| Crystal | Space group | Method | Result |
|---|---|---|---|
| SrCr3O4 | Pm-3n, No. 223 | DFT-r2SCAN | atomic volume 11.9 Å³ per atom |
| RbLuTiO4 | P4/nmm, No. 129 | DFT-HSE06 | atomic volume 14.2 Å³ per atom |
| HfWBe4C4 | P63/mmc | DFT-r2SCAN | density ρ 8.64 g/cc; energy relative to competing phases 64 meV atom⁻¹; cohesive energy Ec 6.36 eV atom⁻¹; electronic density of states at the Fermi level N(EF) 0.06 per eV per atom |
| K2CoO2 | Pnma, No. 62 | DFT-r2SCAN | magnetic moment per atom 0.00 Bohr magnetons per atom |
| LiPdTe | P4/nmm | the learned potential PET-MAD, at its own relaxed structure and not DFT's | MLIP-relaxed volume 19.37 Å³ per atom; formation energy ΔEf with structures relaxed and evaluated by a machine-learned interatomic potential -0.729 eV atom⁻¹; energy relative to competing phases from a machine-learning potential at its own optimized geometries 50 meV atom⁻¹ |
| Sr2CrOsO6 | R-3, No. 148 | r2SCAN+U | atomic volume 11.9 Å³ per atom |
| Li3Mn2ZnP3 | Imm2, No. 44 | r2SCAN+rVV10 | atomic volume 16.0 Å³ per atom |
| layered perovskite K2MgF4 | - | DFT-HSE06 | theoretical minimum direct band gap 8.99 eV |